DFT results

With rVV10, we obtain for C3H9ClSi [P21/m, #11] (+3% biaxial strain in the (100) plane, other dimensions held) an electron effective mass m* of 0.54 m₀. With r2SCAN, we obtain for the manganese zirconium oxide MnZrO3 [R3c, #161] (remark: doubtful) an electron effective mass m* of 2.72 m₀. Calculations on alpha-cristobalite-like carbon dioxide with vdW-DF-cx yield an electron effective mass m* of 0.92 m₀. With PBEsol, we obtain for Ba2AlGaSn2H2 [P3m1, #156] (+1.5% uniaxial strain along [0001]) an electron effective mass m* of 0.07 m₀. With HSE06, we obtain for C5RuSe5 [C2/c, #15] an electron effective mass m* of 2.70 m₀. Calculations on the lead zinc telluride PbZnTe2 [R3m, #160] (+1% biaxial strain in the (0001) plane) with r2SCAN+D3(BJ) yield an electron effective mass m* of 0.18 m₀. Calculations on the scandium indium gallium oxide Sc2InGaO6 [R3, #146] (+1.5% uniaxial strain along [11-20]) with r2SCAN yield an electron effective mass m* of 0.43 m₀. With r2SCAN, we obtain for the niobium molybdenum oxide Nb2MoO8 [Cmm2, #35] (+3% biaxial strain in the (001) plane, other dimensions held) an electron effective mass m* of 2.53 m₀. With PBEsol, we obtain for the hafnium ruthenium palladium phosphide Hf2RuPdP2 [I-42d, #122] an electron effective mass m* of 0.43 m₀. Calculations on the lutetium silver sulfide LuAgS2 [I41md, #109] (at 3 GPa) with SCAN yield an electron effective mass m* of 0.28 m₀. With PBEsol+SOC, we obtain for the magnesium sodium tin selenide MgNa2SnSe4 [I-4, #82] an electron effective mass m* of 0.24 m₀. Calculations on zinc-blende CdS [F-43m] (+0.75% shear strain between [110] and [001]) with r2SCAN yield an electron effective mass m* of 0.15 m₀. When unstrained CdS (P63mc) is measured, the electron mass is 0.21 m_e (average weighted mass). With r2SCAN, we obtain for the barium strontium calcium sulfide Ba2SrCaS4 [P2/m, #10] (remark: doubtful) an electron effective mass m* of 0.45 m₀. Calculations on the magnesium cadmium zinc oxide MgCdZn2O4 [R3m, #160] (+3% biaxial strain in the (11-20) plane) with SCAN yield an electron effective mass m* of 0.19 m₀. Calculations on Mg4CdHgZn2Se8 [Pm] with PBEsol yield an electron effective mass m* of 0.11 m₀. Calculations on the barium gallium niobium oxide Ba2GaNbO6 [P4/mmm, #123] (-1.6% uniaxial strain along [100]) with HSE06 (remark: doubtful) yield an electron effective mass m* of 0.43 m₀. With PBEsol, we obtain for Cd2TeSO8 [P-4m2] an electron effective mass m* of 0.46 m₀. Calculations on C2N2S [Pbca, #61] (+3% biaxial strain in the (100) plane, other dimensions held) with HSE06+D3(BJ) yield an electron effective mass m* of 1.70 m₀. Calculations on wurtzite-derived Mg2PN3 (-2.4% biaxial strain in the (100) plane) with HSE06 (remark: doubtful) yield an electron effective mass m* of 0.42 m₀. Calculations on SrHOF [P63mc, #186] with PBEsol yield an electron effective mass m* of 0.49 m₀. With HLE16, we obtain for SiP2O6F2 [P-3] (+1.5% biaxial strain in the (0001) plane, other dimensions held) an electron effective mass m* of 0.91 m₀. Calculations on bismuth(III) bromide (BiBr3) [P21/c, #14] (-1% uniaxial strain along [010]) with rev-vdW-DF2 yield an electron effective mass m* of 0.59 m₀. Calculations on Ge2N2O [Imm2, #44] (+2% biaxial strain in the (100) plane, other dimensions held) with PBEsol+D3(BJ) yield an electron effective mass m* of 0.33 m₀. With LDA, we obtain for C14H4Se12 [P21, #4] an electron effective mass m* of 4.58 m₀.